Within r2SCAN+rVV10, polar orthorhombic (Pca21) ZrO2 with 12.5% Ge on the cation sites, the dopants filling adjacent cation planes in turn, normal to the a axis (stress-free, Zr28Ge4O64 cell, uniform polarization reversal through the tetragonal structure) (remark: not checked against measurements) is found to have a polarization reversal barrier of 47.1 meV per formula unit, a ΔE(reversed − initial), same dopant site occupancy of 2.5 meV per formula unit and a spontaneous polarization P_s (half the switched charge along c) of 37.3 μC cm⁻².

Hf0.5Zr0.5O2 (polar orthorhombic Pca2₁) doped with La on 6.25% of the cation sublattice and charge-balanced by vacancies on 1.56% of O sites ((001) film at -1% biaxial strain, one quasi-random Hf15Zr15La2O63 cell, lowest unconstrained path found for polarization reversal in 32 formula units) was studied in PBEsol (remark: not checked against measurements), where its polarization reversal barrier equals 36.1 meV per formula unit.

polar orthorhombic (Pca21) HfO2 with Ti on 3.12% of the cation sites (stress-free, one quasi-random Hf31TiO64 cell, uniform polarization reversal through the tetragonal structure) was studied in HSE06 on r2SCAN+rVV10 geometries (remark: not checked against measurements), where its polarization reversal barrier equals 70.5 meV per formula unit.

Within HSE06 on r2SCAN+rVV10 geometries, w-AlN:In with In at 33.3% of cation sites ((0001) film at +1% biaxial strain, one quasi-random Al32In16N48 cell, uniform polarization reversal through the layered hexagonal structure) (remark: not checked against measurements) is found to have a polarization reversal barrier of 454.2 meV per formula unit.

Within PBEsol, ZrO2 (polar orthorhombic, No. 29) doped with Gd and Nb on 3.12% and 3.12% of the cation sites respectively (stress-free, one quasi-random Zr30GdNbO64 cell, uniform polarization reversal with the polar and spacer layers swapping roles) (remark: not checked against measurements; the band's highest image may be no saddle; another path to the same state is lower) is found to have a polarization reversal barrier of 101.1 meV per formula unit.

Within LDA, w-Al0.75Sc0.25N:Y with Y at 8.33% of cation sites ((0001) film at -1% biaxial strain, one quasi-random Al32Sc12Y4N48 cell, lowest unconstrained path found for polarization reversal in 48 formula units) (remark: not checked against measurements) is found to have a polarization reversal barrier of 66.0 meV per formula unit.

Within r2SCAN, w-AlN:Gd with Gd at 16.7% of cation sites ((0001) film at +1% biaxial strain, one quasi-random Al40Gd8N48 cell, lowest unconstrained path found for polarization reversal in 48 formula units) (remark: not checked against measurements) is found to have a polarization reversal barrier of 59.1 meV per formula unit.

Within HSE06 on r2SCAN+rVV10 geometries, polar orthorhombic (Pca21) Hf0.5Zr0.5O2 with Ce on 6.25% of the cation sites ((111) film at +3% biaxial strain, one quasi-random Hf15Zr15Ce2O64 cell, uniform polarization reversal through the tetragonal structure) (remark: not checked against measurements; the tetragonal structure is no minimum here, so the path may pass by others) is found to have a polarization reversal barrier of 11.4 meV per formula unit.